Zr<sub>3</sub>NbMn<sub>4</sub> (Pmmm) by DFT (PBEsol) -> magnetic moment per atom 0.2 Bohr magnetons per atom
HfZrTa<sub>4</sub>Mo<sub>2</sub>C<sub>6</sub> (Pm) by DFT (PBEsol) -> heat of formation -0.5 eV per atom